Calculated properties

- Tl₂WBr₆ (Fm-3m, cubic), (111) biaxial strain, ε = -1%: r2SCAN+SOC density of states within about 0.2 eV of the Fermi energy 0.961 states/eV per atom, E(ε) − E(0) 0.732 meV/atom, ⟨σ$_∥$⟩ (tension positive) -0.414 GPa
- Ag$_5$Tl$_3$ (C2/m, No. 12): PBEsol (remark: doubtful: the cells may differ in a second way, such as a distortion that only some of them made, so their differences needn't come from the stated change) density of states within about 0.2 eV of the Fermi energy 0.269 states/eV per atom
- Hf$_4$AuHgC$_2$ (P$\bar{6}$m2, No. 187): r²SCAN density of states within about 0.2 eV of the Fermi energy 0.464 states/eV per atom
- Co2Pt7 (P-31m): r²SCAN density of states within about 0.2 eV of the Fermi energy 0.815 states/eV per atom, spin polarization near the Fermi level -36.25 %, max. atomic spin moment m$_s$ 2.275 Bohr magnetons
- La$_6$InGe$_2$ (P$\bar{6}$2m, No. 189), same cell size and shape as La$_6$InSn$_2$: r²SCAN density of states within about 0.2 eV of the Fermi energy 1.064 states/eV per atom
- MgSnSTe (P4/mmm, No. 123), at 2 GPa: revTPSS density of states within about 0.2 eV of the Fermi energy 0.037 states/eV per atom
- PtAuBi$_2$ (P$\bar{3}$m1, No. 164): PBEsol density of states within about 0.2 eV of the Fermi energy 0.454 states/eV per atom, average band velocity magnitude at E$_F$ 6.527 10⁵ m/s
- A15 V$_3$Co, uniaxial strain ε = -2% along [001]: r²SCAN density of states within about 0.2 eV of the Fermi energy 0.648 states/eV per atom, E(ε) − E(0) 6.193 meV/atom, uniaxial tensile stress (negative in compression) -8.129 GPa
- alpha-molybdenum monoboride, at 6 GPa: PBEsol density of states within about 0.2 eV of the Fermi energy 0.318 states/eV per atom
- UAsTe (P4/nmm, No. 129), +3% (001) biaxial strain: r²SCAN density of states within about 0.2 eV of the Fermi energy 1.159 states/eV per atom, spin polarization near the Fermi level 84.17 %, max. atomic spin moment m$_s$ 2.441 Bohr magnetons, E(ε) − E(0) 17.53 meV/atom, ⟨σ$_∥$⟩ (tension positive) 3.453 GPa; vs experiment: unstrained UAsTe (UGeTe type, I4/mmm): ordered moment 1.6 μB (for U)
- niobium disulphide (R$\bar{3}$m, No. 166), -1.2% (0001) biaxial strain: LDA density of states within about 0.2 eV of the Fermi energy 0.519 states/eV per atom, average band velocity magnitude at E$_F$ 4.922 10⁵ m/s, E(ε) − E(0) 3.230 meV/atom, ⟨σ$_∥$⟩ (tension positive) -2.473 GPa
- Sc₂TiC₂ (C2/m, No. 12), constrained to the Sc₂MnC₂ lattice: MGGAC density of states within about 0.2 eV of the Fermi energy 0.417 states/eV per atom
- VAu$_3$ (Pm$\bar{3}$m, No. 221): vdW-DF-C09 density of states within about 0.2 eV of the Fermi energy 0.844 states/eV per atom, average band velocity magnitude at E$_F$ 3.077 10⁵ m/s, spin polarization near the Fermi level 43.23 %, max. atomic spin moment m$_s$ 2.659 Bohr magnetons
- Ti$_5$Zn$_3$ (Cmmm, No. 65): TM density of states within about 0.2 eV of the Fermi energy 0.969 states/eV per atom
- chromium gallium carbide MAX phase, uniaxial strain ε = +2% along [0001]: PBEsol density of states within about 0.2 eV of the Fermi energy 0.813 states/eV per atom, E(ε) − E(0) 3.672 meV/atom, uniaxial tensile stress (negative in compression) 5.562 GPa
- Ge$_2$Te$_3$ (P$\bar{3}$1m, No. 162), uniaxial strain ε = +1% along [0001]: TASK density of states within about 0.2 eV of the Fermi energy 0.325 states/eV per atom
- FeCo (R$\bar{3}$m, No. 166): PBEsol+SOC density of states within about 0.2 eV of the Fermi energy 1.382 states/eV per atom, max. atomic spin moment m$_s$ 2.251 Bohr magnetons, largest magnitude of the atomic orbital moment μ$_L$ 0.071 Bohr magnetons; vs experiment: Fe0.5Co0.5 (alloy): ordered moment 2.9 μB (for Fe, neutron diffraction)
- Cu$_4$AuIn (C2/m, No. 12): LDA density of states within about 0.2 eV of the Fermi energy 0.304 states/eV per atom
- Ba$_3$BiO (Pm$\bar{3}$m, No. 221): MN12-SX density of states within about 0.2 eV of the Fermi energy 0.527 states/eV per atom
- Ta$_4$Pd (I4/m, No. 87), at 2.5 GPa: WC density of states within about 0.2 eV of the Fermi energy 0.897 states/eV per atom
- Hf$_2$ZrVMn$_2$Si$_4$ (Cm, No. 8), uniaxial strain ε = +2.4% along [010]: HISS+SOC density of states within about 0.2 eV of the Fermi energy 0.350 states/eV per atom
- Co3PtNi2 (P2/m), +0.75% uniaxial strain along [010]: PBEsol density of states within about 0.2 eV of the Fermi energy 1.157 states/eV per atom, spin polarization near the Fermi level -69.74 %, max. atomic spin moment m$_s$ 1.768 Bohr magnetons, E(ε) − E(0) 0.743 meV/atom, uniaxial tensile stress (negative in compression) 2.636 GPa
- RuIr3 (Pm-3m): WC density of states within about 0.2 eV of the Fermi energy 0.949 states/eV per atom
- SrCu$_4$P$_3$ (P4/mmm, No. 123): rSCAN density of states within about 0.2 eV of the Fermi energy 0.279 states/eV per atom
- Ba$_3$N (Cmme, No. 67): SCAN+rVV10 density of states within about 0.2 eV of the Fermi energy 1.042 states/eV per atom
- Sn (P6/mmm): LDA density of states within about 0.2 eV of the Fermi energy 0.466 states/eV per atom, average band velocity magnitude at E$_F$ 14.69 10⁵ m/s
- Mn2FeNi6 (C2/m): r²SCAN density of states within about 0.2 eV of the Fermi energy 0.625 states/eV per atom, spin polarization near the Fermi level -53.04 %, max. atomic spin moment m$_s$ 3.656 Bohr magnetons
- Nb$_5$Pb (Cmmm, No. 65), +1% (010) biaxial strain: r2SCAN+SOC density of states within about 0.2 eV of the Fermi energy 0.791 states/eV per atom
- FeAu$_5$Ag$_2$ (I4/mmm, No. 139): vdW-DF-C09 density of states within about 0.2 eV of the Fermi energy 0.654 states/eV per atom, spin polarization near the Fermi level -59.50 %, max. atomic spin moment m$_s$ 3.063 Bohr magnetons
- δ′-dititanium nitride, uniaxial strain ε = +2.4% along [001]: OFR2 density of states within about 0.2 eV of the Fermi energy 0.408 states/eV per atom, E(ε) − E(0) 5.676 meV/atom, uniaxial tensile stress (negative in compression) 6.459 GPa
- BaAg$_2$MnS$_4$ (I222, No. 23), shear strain of +0.75% between the [001] and [100] directions: r²SCAN density of states within about 0.2 eV of the Fermi energy 0.352 states/eV per atom, spin polarization near the Fermi level 77.90 %, max. atomic spin moment m$_s$ 3.267 Bohr magnetons
- NbRuGe (P$\bar{6}$m2, No. 187): HSE06 density of states within about 0.2 eV of the Fermi energy 0.365 states/eV per atom, average band velocity magnitude at E$_F$ 7.457 10⁵ m/s, polycrystalline shear modulus in the Voigt-Reuss-Hill approximation 98.48 GPa, Hill-averaged Young's modulus 259.3 GPa, C$_{11}$ 429.7 GPa, C$_{12}$ 238.2 GPa